Calculated properties

compound & space group & case & method & result \\
\hline
Ge$_2$Se & Cmmm, #65 & temperature: 300 & HSE06 & relative contribution of four-phonon processes to the scattering of heat-carrying modes at 300 K, from the Boltzmann transport equation with HSE06 23.7 %; κ-weighted median phonon MFP (HSE06, BTE, 300 K) 40.0 nm \\
La$_3$Si$_6$N$_{11}$ & P4bm, #100 & - & r2SCAN, Reuss's bound at 300 K & r2SCAN Reuss-averaged bulk modulus at 300 K 158.4 GPa \\
HfSn$_2$O$_6$ & Pnnm, #58 & - & r²SCAN & B$_0$ 214 GPa \\
CaY6Bi2MgSe6 & Fm-3m & - & r2SCAN+rVV10 & B$_0$ 69 GPa \\